Within optB88-vdW//r²SCAN+rVV10, the reaction MoOCl4 → MoOCl3* + Cl* at a full inhibitor layer of aniline (bound by aniline → C6H6N* + ½ H2; 2.7 per nm²), less one molecule per cell, on bare tungsten(110) (A = 1.48 nm² per cell) (remark: not checked against measurements) is found to have a reaction energy (from the separated reactants to the adsorbed products) of -5.39 eV. Within optB88-vdW//r²SCAN+rVV10, the reaction Hf(NMe2)4 → HfC8H24N4(H)* (in which the surface's O-H bond parts, with what it took from the surface in brackets; Hf(NMe2)4 = tetrakis(dimethylamido)hafnium) at a full inhibitor layer of benzotriazole (bound by benzotriazole + OH* → C6H4N3* + H2O; 4.2 per nm²) on amorphous HfO2 with 6.7 OH per nm² (1.19 nm² cell) (remark: not checked against measurements; a product has no bond to the surface, and might desorb; includes a rearrangement of the surface; one patch of a glass that a learned potential made; other bonds change too; the inhibitors move aside, over an unknown barrier) is found to have a reaction energy (from the separated reactants to the adsorbed products) of -1.06 eV. Within optB88-vdW//r²SCAN+rVV10, the reaction Mo(CO)6 → Mo(CO)5* + CO* at a full inhibitor layer of bis(dimethylamino)dimethylsilane (bound by SiMe2(NMe2)2 → SiC4H12N* + C2H6N*; 1.1 per nm²) on bare TiN(100) (1.78 nm² cell) (remark: not checked against measurements) is found to have a reaction energy (from the separated reactants to the adsorbed products) of -0.40 eV. Within HSE06-D3(BJ)//r²SCAN+rVV10, the reaction Mo(CO)3(cht·H)* + H2 → Mo(CO)2(cht·H)(H2)* + CO on methylated amorphous SiO2 (a model of SiOCH), with 2.8 Si-CH3 and 1.4 OH per nm², carrying the product of O-H* + Mo(cht)(CO)3 → O-Mo(CO)3(cht·H)* (A = 1.45 nm² per cell) (remark: not checked against measurements; one patch of a glass that a learned potential made; the precursor's own reaction is doubtful; the slab may have a lower form) is found to have a reaction energy (from the separated reactants to the adsorbed products) of 0.63 eV, a reaction energy (from the separated reactants to the separated products) of 0.88 eV and a desorption energy of the gaseous product of 0.25 eV.